When NbCo₄Pt (F4̄3m, no. 216) (+1.5% biaxial strain in the (001) plane) is calculated with GGA-PBEsol, the density of states within about 0.2 eV of the Fermi level is 1.676 states/eV per atom, the spin polarisation near the Fermi level is -66.54 %, the largest spin moment on one atom is 1.255 μB, the magnetocrystalline anisotropy (positive for an easy axis) is 0.096 meV/atom, the magnetocrystalline anisotropy per volume (positive for an easy axis) is 1.256 MJ/m³ and the orbital moment of the most magnetic element is 0.058 μB.